{"formula": "Ni3Pd", "sg": "P63/mmc, #194", "xc": "MEAM (force field)", "bulk modulus B0 [GPa]": 187}
{"formula": "SrTiO3", "sg": "Amm2, #38", "case": "ε_[100] = +0.8%, uniaxial", "xc": "DFT-LDA", "static refractive index n(0) averaged over directions": 2.507, "experiment": "unstrained SrTiO3 (Pm-3m): refractive index = 2.409 (single crystal, at 589 nm, Verneuil boule)"}
{"formula": "GeTe", "sg": "Fm-3m, #225", "case": "at the lattice parameters of MnTe", "xc": "WC+SOC", "theoretical bandgap [eV]": 0.0, "experiment": "unstrained GeTe (R3m): optical gap = 0.5 eV"}
{"formula": "YInAlN3", "sg": "Amm2", "xc": "PET-OMat-S (machine-learned potential)", "E_form [eV/atom]": -0.7}